* ordered Ga$_{0.8}$Al$_{0.2}$Sb in Imm2, (100) face, slab thickness = 6.6 Å: PET-OMat-S (machine-learned potential) surface energy σ 0.48 J/m²
* ordered Sn$_{0.5}$Ge$_{0.5}$O$_{2}$ in Cmmm: HSEsol theoretical largest gap near E$_{F}$ 2.282 eV, theoretical energy gap between occupied and unoccupied states 2.282 eV
* AlGa$_{2}$As$_{3}$ in Imm2, (010) face, slab thickness = 6.1 Å: DFT (LDA) E$_{vac}$ − E$_{CBM}$ 5.14 eV
* Zr6CoAlGa in P-6: rSCAN N(E) within ~0.4 eV of E$_{F}$ 0.965 states/eV per atom
* zircon-type VLaO$_{4}$, (100) face, slab thickness = 11.3 Å: hybrid DFT (HSE06) E$_{vac}$ − E$_{CBM}$ 3.68 eV
* rhombohedral perovskite AlBiO$_{3}$, neutral Al vacancy (V$_{\mathrm{Al}}$), 40-atom supercell, referenced to the pure elements: PET-OMat-S (machine-learned potential) formation energy 9.78 eV
* Rb$_{2}$SeBr$_{6}$ in I4/mmm: PET-OMat-S (machine-learned potential) volume per atom 35.9 Å³ per atom
* Hg$_{2}$CdSeTe$_{2}$ in P3m1, Sb dopant on a Se site (Sb$_{\mathrm{Se}}$), 1 of 4 replaced: hybrid DFT (HSE06) (remark: doubtful) cell spin magnetic moment 0.000 Bohr magnetons, maximum site-projected spin moment 0.000 Bohr magnetons
* B4 MgO, (11$\bar{2}$0) face, slab thickness = 9.9 Å: rev-vdW-DF2 ionization potential (IP) 5.90 eV; vs expt.: MgO (Fm-3m): ionisation energy 6.7 eV (MIES)
* MoTe$_{2}$, freestanding sheet: DFT-PBEsol ionization potential (IP) 4.89 eV
* Tl$_{2}$SiF$_{6}$ in Fm$\bar{3}$m, neutral Tl vacancy (V$_{\mathrm{Tl}}$), 36-atom supercell: DFT-PBEsol theoretical largest gap near E$_{F}$ 4.577 eV, theoretical energy gap between occupied and unoccupied states 0.070 eV
* Si$_{6}$Sn$_{5}$Ge in P31m: DFT-PBE (remark: doubtful: it includes the strain energy of another functional's geometry) energy of mixing ΔE$_{mix}$ (reference states: SiSn and SiGe, both in space group P63mc) 8.914 meV per atom
* PdNb$_{2}$S$_{6}$, freestanding sheet: DFT-PBE theoretical E$_{gap}$ 0.00 eV
* beta-brass (CuZn) in Pm-3m: revPBE+D3(BJ) (remark: doubtful: it includes the strain energy of another functional's geometry) ΔH$_{f}$ -0.07 eV/atom; vs expt.: formation enthalpy -24.1 kJ/mol (ordered)
* NaSbSeTe in R3m, (11$\bar{2}$0) face, slab thickness = 10.6 Å: SCAN (remark: doubtful: it includes the strain energy of another functional's geometry) surface energy σ 0.41 J/m²
* CuSnO$_{2}$ in Cm, freestanding sheet, 1-layer slab: rev-vdW-DF2 cleavage energy 0.38 J/m²